Task: estimate the rev-vdW-DF2 result for RuO(C6H6)(ads) → Ru(C6H6)(ads) + O(ads) on the Ru(10-11) surface (remark: this method puts whole depositions too far uphill).
Answer: surface reaction energy ΔE, each adsorbate in its own cell -0.27 eV